Computed values

r2SCAN meta-GGA predicts that interstitial N in Cu2O (Pn-3m) (remark: this charge state isn't settled) has a d_NN(N–Cu) at q = +1 of 1.92 Å, a d_NN(N–Cu) at q = 0 of 1.86 Å, a d_NN(N–Cu) at q = -1 of 1.86 Å and a d_NN(N–Cu) at q = -2 of 1.84 Å.